single O vacancy near where noncrystalline Al2O3 meets the (11-20) face of ZnO, 1.7 Å from interface 1 in a-Al2O3, coordinated by 3 Al; DFT-HSE06 (remark: one site in one model; one charge is only metastable; this method missed its lab check; includes rebonding); Franck–Condon (vertical) charge transition level, 0 → +1, above the ZnO valence band edge 1.49 eV; ionic relaxation energy in charge state +1 after a vertical transition from charge state 0 1.29 eV; mass-weighted atomic displacement on charge capture or emission, ΔQ (+1/0) 5.6 amu^½ Å